DFT results

At the DFT-PBEsol level, the (100) face of ScCo4Sn2Ge4 (I-42m, no. 121) (thickness t = 9.7 Å) shows a vacuum work function of 4.60 eV.
According to DFT-PBEsol, the (100) surface of SrTiIr (P4/nmm) (8.6 Å film) has a vacuum work function of 3.08 eV.
According to DFT (r2SCAN), the (100) face of Hf3Zr2Mn (Cmmm, no. 65) (thickness t = 4.9 Å) has a vacuum work function of 3.73 eV.
At the BLYP level, the (110) face of Nb4VRu (P4/mmm, no. 123) (thickness t = 11.2 Å) shows a vacuum work function of 3.98 eV.
According to DFT-PBEsol, the (110) surface of TaPd2Cu (P4/mmm) (10.0 Å film) has a vacuum work function of 4.59 eV.
At the DFT (r2SCAN) level, a (10-10) slab of La3RuIn (around 13 Å in thickness, indices relative to the ordered structure's axes, outermost La exchanged for Y) shows a vacuum work function of 3.13 eV.
According to r2SCAN+rVV10, the (110) face of MnBiO4 (I41/amd, no. 141) (thickness t = 10.2 Å) has a vacuum work function of 5.96 eV.
According to DFT (r2SCAN), the (11-20) face of K2PdNiH6 (P-3m1, no. 164) (thickness t = 11.2 Å) has a vacuum work function of 2.32 eV.